Computed values

compound, functional, remark, ΔE_ads from the free atom (negative = exothermic) [eV]
a single Cu adatom on Ru(10-10), RPBE, the same calculation in r2SCAN+rVV10 missed its lab check on metal adatoms; the program warned about an electronic state; the slab's magnetism may be an artefact, -3.049
a single Mo adatom on two layers of pseudomorphic Nb on Mo(110), RPBE, the same calculation in r2SCAN+rVV10 missed its lab check on metal adatoms; the added element's arrangement is assumed, -3.758
a single Ru adatom on W(110) with Ag in a quarter of its top layer, DFT-PBEsol, the same calculation in r2SCAN+rVV10 missed its lab check on metal adatoms; the added element's arrangement is assumed, -7.657
single Pd adatom on the Ta(110) surface, r2SCAN+rVV10, this method missed its lab check on metal adatoms, -5.482
a single Cu adatom on monolayer 1T-SnS2, r2SCAN+rVV10, this method missed its lab check on metal adatoms, -3.172
single N adatom on the Cu(111) surface, RPBE, not checked against measurements, -3.303
single Ru atom adsorbed on monolayer 1T-HfS2, rev-vdW-DF2, the same calculation in r2SCAN+rVV10 missed its lab check on metal adatoms, -4.915
single adatom of Ru on Co(0001) with one quarter of its top-layer sites taken by Mn, RPBE, the same calculation in r2SCAN+rVV10 missed its lab check on metal adatoms; functionals disagree on its spin; the added element's arrangement is assumed, -4.701
isolated Rh adatom on Rh(111) with in-surface Mg at a concentration of 1/4 ML, RPBE, the same calculation in r2SCAN+rVV10 missed its lab check on metal adatoms; the added element's arrangement is assumed, -4.071
individual Si adatom on monolayer graphene, rev-vdW-DF2, not checked against measurements, -0.674
single Rh adatom on the Ni(111) surface, RPBE, the same calculation in r2SCAN+rVV10 missed its lab check on metal adatoms, -3.640
adsorbed Au monomer on clean W2N(001) in the tetragonal β-Mo2N-type phase, rev-vdW-DF2, "the same calculation in r2SCAN+rVV10 missed its lab check on metal adatoms; the surface is metastable, as it has a lower form", -3.934
isolated Al adatom on TiN(111) with O adsorbed at full coverage on the would-be N sites of the next layer, RPBE, the same calculation in r2SCAN+rVV10 missed its lab check on metal adatoms; an idealized termination, -3.005
single copper adatom on gold (111) subjected to 3% in-plane biaxial compression, RPBE, the same calculation in r2SCAN+rVV10 missed its lab check on metal adatoms, -2.170